Computed values

Compound; Case; Theory; Remark; Rice-Wang ΔW_sep per solute, most favorable free-surface site on either side of the fracture (< 0 embrittling) [eV]
chlorine solute at the Σ3[1-10](111) symmetrical tilt grain boundary in body-centered cubic tungsten; solute coverage of one atom per 0.70 nm²; DFT-PBEsol; only its sign in r2SCAN was checked against measurements; -4.43